Computed values

rVV10 gives PtSe2Br2 [C2/m] (remark: doubtful) a harmonic mean of the directional hole effective masses of 1.016 m_0.